Calculated properties

Q: What does revTPSS give for AlBNP (space group P3m1, no. 156)?
A: The density of states within about 0.4 eV of the Fermi energy is 0.127 states/eV per atom.

Q: What does vdW-DF3-opt1 give for In2Ir (space group Fddd, no. 70) (+3% biaxial strain in the (001) plane)?
A: The density of states within about 0.4 eV of the Fermi energy is 0.561 states/eV per atom, the strain-induced change in total energy is 21.48 meV/atom and the mean in-plane normal stress in the tension-positive convention is 5.420 GPa.

Task: estimate the BEEF-vdW result for NbSn2TiS8 (space group P3m1, no. 156).
Answer: density of states within about 0.4 eV of the Fermi energy 0.299 states/eV per atom

Task: estimate the r²SCAN+rVV10 result for PdCoIr2Si2 (space group P3m1, no. 156).
Answer: density of states within about 0.4 eV of the Fermi energy 0.486 states/eV per atom, degree of spin polarisation around EF -22.57 % and maximum local spin moment 1.611 Bohr magnetons

Task: estimate the DFT (r2SCAN) result for SnSc3O2 (space group P63/mmc, no. 194) (on the lattice of Sc3SnN2).
Answer: density of states within about 0.4 eV of the Fermi energy 0.477 states/eV per atom, G_VRH 74.91 GPa, E_VRH 185.7 GPa, C11 214.6 GPa, C12 59.38 GPa and C13 78.90 GPa

Q: What does v2-sregTM give for Mn5ZrHf4 (space group P4/mmm, no. 123) (spins alternating (110) planes)?
A: The density of states within about 0.4 eV of the Fermi energy is 1.466 states/eV per atom and the maximum local spin moment is 0.301 Bohr magnetons.

Q: What does DFT (PBEsol) give for SrCa7Ni4 (space group P1) (+3% biaxial strain in the (100) plane)?
A: The density of states within about 0.4 eV of the Fermi energy is 0.836 states/eV per atom, the strain-induced change in total energy is 6.904 meV/atom and the mean in-plane normal stress in the tension-positive convention is 1.199 GPa.

Q: What does SOGGA give for VGe2 (space group Pnma, no. 62)?
A: The density of states within about 0.4 eV of the Fermi energy is 0.715 states/eV per atom.

Q: What does rev-vdW-DF2 give for a two-dimensional crystal of BiCrS4?
A: The density of states within about 0.4 eV of the Fermi energy is 0.628 states/eV per atom, the degree of spin polarisation around EF is 37.40 % and the maximum local spin moment is 2.237 Bohr magnetons.

Task: estimate the DFT (r2SCAN) result for GaNiPt4 (space group Cmmm, no. 65) (no spin).
Answer: density of states within about 0.4 eV of the Fermi energy 0.834 states/eV per atom

Q: What does DFT (r2SCAN) give for Al6CuIr2Pt3 (space group Cmmm, no. 65)?
A: The density of states within about 0.4 eV of the Fermi energy is 0.243 states/eV per atom.

Q: What does TM give for Al3In3P5Sb (space group P3m1, no. 156) (-3% biaxial strain in the (10-10) plane)?
A: The density of states within about 0.4 eV of the Fermi energy is 0.078 states/eV per atom.